{"compound": "Nb2VSi2", "space_group": "P4/mbm", "method": "vdW-DF-cx", "remark": "doubtful: it includes the strain energy of another functional's geometry", "formation enthalpy [eV/atom]": -0.62}
{"compound": "Pt₂PdSi", "space_group": "Fmmm", "method": "HSE06", "electronic density of states near the Fermi level (within about 0.2 eV) [states/eV per atom]": 0.167}
{"compound": "BeZnSTe", "space_group": "R3m", "method": "r2SCAN", "V/N [Å^3/atom]": 21.4}
{"compound": "Nb₄N₄SO₃", "space_group": "P1", "method": "LDA", "reciprocal of the direction-averaged inverse hole effective mass [m₀]": 0.967, "enthalpy of mixing ΔH_mix from the P21/c end members NbNO and NbNS [meV per atom]": 112.7}